First-principles data

r²SCAN+rVV10 on r²SCAN geometries run on Si0.5Ge0.5(100)-(2 × 1) with singly H-capped dimer atoms and 3.3 × 10¹⁴ cm⁻² of added O, recoil ejection of SiHO from the surface, kick away from the surface along its normal, on SiHO as a whole incl. bridging ligands, 1 Si-Ge, 1 Si-O and 1 O-Si anchoring bonds, Si 1.36 Å below the topmost atom, 1.22 nm² cell, 0 K (remark: not checked against measurements) finished: rigid separation energy of neutral SiHO from the surface (no atoms relaxed) = 9.87 eV
r²SCAN+rVV10 run on MoO2Cl2 adsorbed on Si(111), with one OH on each top Si atom, coverage 0.87 per nm², reacted: split into MoOCl2 (on O) and O (on Si), 1 Mo-O bond opened (remark: not checked against measurements; an idealized termination; other products may be lower) finished: energy change on reactive adsorption of the gas-phase molecule (negative if exothermic) = -1.70 eV
DFT (r2SCAN) run on amorphous 1:4:1 indium-gallium-zinc oxide, Ga atom (neighbours O at 1.89, 1.91, 1.99 and 2.06 Å; H at 1.58 Å; nearest metal In at 2.99 Å; 1.58 Å from the defect) at an O vacancy holding one H (charge -1; as H on metal; the missing O was bonded to 2 Ga; nearest metals Ga at 1.9 Å, Ga at 2.3 Å, Zn at 2.6 Å, Ga at 2.9 Å and Zn at 3.0 Å) (remark: not checked against measurements; a learned potential made the glass; metals trap two of the electrons, and in HSE06 such forms are almost never as stable as charge +1; without the cell's charged background, about 0.2 eV higher per unit of positive charge; with the core hole its sign may differ) finished: initial-state Ga 1s core-level shift (CLS) from the mean Ga binding energy in the defect-free film = 0.06 eV, initial-state gallium 1s core-electron binding energy minus that of the same atom without the defect = 0.19 eV
DFT (r2SCAN) run on alpha-alumina [No. 167], platinum interstitial, ground-state configuration along the migration path (remark: depends on the cell's size; a rival form or path lies close; not checked against measurements) finished: algebraically smallest eigenvalue of P_ij, the elastic dipole tensor, in the 0 charge state (positive if the crystal expands) = 34.0 eV, median of the three elastic dipole tensor eigenvalues for the defect with charge 0 (positive when the crystal tends to expand) = 37.0 eV, largest principal value of the elastic dipole tensor in charge state 0 (positive for lattice expansion) = 49.2 eV
HISS run on near-interface Ga vacancy, SiO2 on the polar faces of GaN, depth 3.9 Å in GaN, interface 2 = N-polar (000-1) GaN meeting SiO2, 4 N nearest neighbours (remark: one site in one model; a metastable level in HSE06; the defect moves or rebonds away from this site; the same calculation in HSE06 missed its lab check) finished: E(+1/0) − E_V, with E_V of GaN = 0.48 eV
rev-vdW-DF2 run on dissociation of adsorbed CH3OH into adsorbed CH2OH and H on O-precovered Ru(10-15) (8.9 O atoms per nm²), surface cell area 1.35 nm² (remark: this method missed its lab check on clean surfaces' barriers; the layer rearranges into a higher form than its reference, and a lower one may exist; the search may have missed a lower arrangement of the layer; any barrier to entering the layer is left out) finished: transition-state energy relative to the gas-phase reactant = -0.16 eV
PBEsol on HSE06 geometries run on hexagonal gallium nitride, gallium-site niobium, charge 0, spin 1, about C3v symmetry, nucleus: Ga with 4 N at 1.93 to 1.96 Å, 3.32 Å from the atom with the most spin, mean of 3 alike finished: C_Q(⁶⁹Ga) = -3.85 MHz, site spin magnetisation (Voronoi-cell integration) = 0.016 electrons
hybrid DFT (HSE06) run on baddeleyite-type hafnium oxide, tungsten-aluminum pair (W_Hf–Al_Hf), q = -1, S = 1, approximate C1 symmetry finished: total spin population on the Al atoms = 0.01 electrons, total spin population on the Hf atoms = 0.05 electrons, total spin population on the O atoms = 0.42 electrons, total spin population on the W atoms = 1.52 electrons
harmonic transition-state theory on RPBE//rev-vdW-DF2 run on reaction Sc(Me-amd)Cp2* → Sc(Me-amd)(Cp)* + (Cp)* on Sc/Si-terminated ScSi(010) (axes c < a < b), Me-amd: N,N'-dimethylacetamidinate (remark: an adsorbate's ring lies on the surface, and has nearly left its metal) finished: log10 k_fwd (s⁻¹) at 200 °C = 13.0, log10 k_fwd (s⁻¹) at 300 °C = 13.1, log10 k_fwd (s⁻¹) at 400 °C = 13.1
hybrid DFT (HSE06) run on wurtzite zinc oxide, sodium-copper pair (Na_Zn–Cu_Zn), charge 0, spin 1, about Cs symmetry, nucleus: Cu with 4 O at 1.84 to 1.93 Å, part of the defect and with the most spin (remark: not checked against measurements) finished: ⁶³Cu quadrupole coupling constant C_Q = 52.9 MHz, asymmetry parameter of the electric-field-gradient (EFG) tensor = 0.87
PBEsol ΔSCF on r²SCAN+rVV10 geometries run on clean NiAl(110) surface, Cl atom (bonded to W) of intact adsorbed WCl6, surface coverage 1.08 nm⁻² (remark: its lab check passed, but had no case like this; partly dissociated, with a bond stretched by over 18%; may be in another magnetic state; at best metastable, as a reacted form is lower; a charge-transfer final state, so the main line may lie higher) finished: BE(Cl 2p3/2) relative to the Fermi edge with single-line experimental calibration = 197.62 eV
rev-vdW-DF2 run on RhCl(CO)2 adsorbed on Rh(211) already carrying 10.3 B adatoms per square nanometre, surface cell area 1.07 nm² (remark: this method missed its lab check on clean surfaces; it may split as it lands; an adsorbed state may be short-lived) finished: ΔΔE_ads vs. clean surface (positive = weaker binding) = 0.34 eV
PBEsol on rescaled r²SCAN geometries run on NbP [I41md], free-standing 1.71 nm diameter [100] nanowire, 48 atoms per repeat, as Nb24P24, 300 K, current along the wire (remark: not checked against measurements; another spin state competes) finished: ballistic electrical conductance for a chemical potential shift of -0.2 eV = 6.10 G₀, ballistic electrical conductance for a chemical potential shift of -0.1 eV = 6.56 G₀, ballistic electrical conductance for a chemical potential shift of +0.1 eV = 7.38 G₀, ballistic electrical conductance for a chemical potential shift of +0.2 eV = 8.09 G₀
r²SCAN + transition-state theory with a kT/h prefactor run on an O vacancy near the interface of amorphous ZrO2 on amorphous Al2O3, 0.1 Å into the amorphous Al2O3 from interface 1, total charge +2, reaction: H in the O vacancy + H on a nearby anion → the vacancy + H2 (remark: one path at one site in one model; may include a change elsewhere in the stack; not checked against measurements) finished: log10 k_−1 (k_−1 in s⁻¹, reverse step, ZPE-corrected) at 125 °C = -2.7, log10 k_−1 (k_−1 in s⁻¹, reverse step, ZPE-corrected) at 400 °C = 3.9
DFT (PBEsol) run on amorphous InGaZnO4 with 6.9 OH per nm², band of the antisymmetric Zr-O stretch of OH bonded to In and Zr (mixed with the bend of OH bonded to In and Zr; one mode per cell) at the reacting site after the step O-ZrCl3* + H2O → O-ZrCl2(OH)* + HCl (earlier: ZrCl4 binds at O-H and loses Cl as HCl), 1.2 nm² cell (remark: not checked against measurements; one small patch, and a learned potential made the glass; other bonds also changed, which the equation doesn't show; the product may have lower forms) finished: surface-normal component of the infrared intensity per cell = 8.7 km/mol
LAK on r²SCAN geometries run on amorphous In-Zn-O with In:Zn = 1:3, O atom (bonded to 1 In and 3 Zn at 1.91 to 2.13 Å), defect-free, melt-quenched sample 6 (remark: such values missed their lab check; a learned potential made the glass) finished: NQCC C_Q for ¹⁷O = 1.61 MHz